Calculated properties

* cubic InGa3Sb4 (space group P-43m): r2SCAN V/N 30 Å³/atom
* tetragonal V3MoN4(201) surface (space group P-4m2): r2SCAN specific surface energy 1.6 J/m^2
* Cu2V2O7 (space group Fdd2): Meep, on r²SCAN+U with the gap of HSE06 WGP extinction ratio at 193 nm 36.4 dB, wire-grid transmittance T at λ = 193 nm 29 %
* rhombohedral Ba2Sn3O8 (space group R-3m): HSE06 theoretical smallest direct gap 4.15 eV
* monoclinic ZnW2O6 (space group P21/c): r2SCAN V/N 11 Å³/atom
* rhombohedral TiWRe2(11-20) surface (space group R-3m): r2SCAN specific surface energy 3.4 J/m^2
* tetragonal VO2 (vanadium(IV) oxide) (space group P42nm): PBEsol electrical resistivity due to phonon scattering at 300 K along the least resistive direction 108.56 μΩ-cm, average phonon-limited current spin polarization 100 %, magnitude of the mean spin polarization P of the phonon-limited conductivity 100 %, highest spin polarisation of the phonon-limited conductivity along any direction 100 %
* TlInS2 (space group P63/mmc): HSE06 theoretical band gap 1.3 eV; vs measured: TlInS2 (C2/c): band gap 2.2 eV (indirect)
* Cl2O (space group Imm2): rev-vdW-DF2 magnetic moment 0.0 μ_B/atom
* tetragonal (NH4)4NbW4O15 (space group P-4): r2SCAN V/N 8 Å³/atom
* monoclinic CaV4O11(100) surface (space group C2/m): r2SCAN E_vac − E_VBM 8.7 eV
* rhombohedral MgZr2 (space group R-3m): r2SCAN V/N 24 Å³/atom